Simulation summary

clean m-HfO<sub>2</sub>(001), surface Hf atom (bonded to 4 O and 2 H; 0.8 Å below the adsorbate-free surface's top heavy atom) beside reacted SiHMe3 (split into C3H9Si (on Hf and O) and H (on Hf)), coverage 0.95 per nm² by r²SCAN ΔSCF on r²SCAN+rVV10 geometries (remark: its lab check passed, but had no case like this; the surface is metastable, as it has a lower form; its calibration, in a metal, may not carry over; other products may be lower; less sure for a transition metal in a compound) -> Hf 4f7/2 binding energy (referenced to the vacuum level of the adsorbate-free surface, calibrated to one measured line) 22.09 eV